{"formula": "monoclinic PdPt3Ge2Si2", "sg": "Pm", "case": "constrained to the PdNi3Ge2Si2 lattice", "xc": "PBE", "mean NN distance [angstrom]": 2.408, "average distance from the Pt site to the atoms in its nearest-neighbour shell [angstrom]": 2.578}
{"formula": "CsTlPb2F6", "sg": "R3", "case": "+1% biaxial strain in the (0001) plane, other dimensions held", "xc": "PBE", "mean NN distance [angstrom]": 2.505, "minimum first-shell distance around Cs [angstrom]": 3.083, "d_max from Cs to its first coordination shell [angstrom]": 3.196}